HSE06 gives C28H34N4 (P-1) a computed direct gap Eg^dir of 3.51 eV and a computed energy gap including spin-orbit interaction of 3.51 eV.